MgCd4STe4 in I-4m2, No. 119; DFT-PBEsol; V/N 32.0 Å3/atom
Ce2IrRh5B2 in I4/mmm; DFT-PBEsol; V/N 14.7 Å3/atom
NbNiGe in Pnma, No. 62, +1% biaxial strain parallel to (001); DFT-r2SCAN; V/N 14.3 Å3/atom
Ti3Te4 in R-3, No. 148, -1% biaxial strain parallel to (0001); DFT-PBEsol; V/N 26.8 Å3/atom